Simulation summary

compound & symmetry & functional & result \\
\hline
Heusler Ga2LiRh & - & PET-OMAD-S (machine-learned potential) & Voigt–Reuss–Hill shear modulus 36.10 GPa; E_VRH 98.05 GPa; C11 126.7 GPa; C12 109.3 GPa; C44 83.25 GPa; VRH Poisson's ratio 0.358 \\
GaBP2 & R3m & LDA & Voigt–Reuss–Hill shear modulus 83.26 GPa; E_VRH 201.5 GPa; C11 218.9 GPa; C12 54.08 GPa; C13 52.89 GPa \\
SSc2Se2 & P-6m2, no. 187 & MACE-MPA-0 (machine-learned potential) & Voigt–Reuss–Hill shear modulus 19.40 GPa; E_VRH 52.17 GPa; C11 96.45 GPa; C12 70.06 GPa; C13 3.52 GPa; C33 156.6 GPa \\
TaNb2P3 & P-6m2 & PET-OMAD-S (machine-learned potential) & Voigt–Reuss–Hill shear modulus 104.6 GPa; E_VRH 263.5 GPa; C11 248.8 GPa; C12 109.8 GPa; C13 151.6 GPa; C33 371.9 GPa \\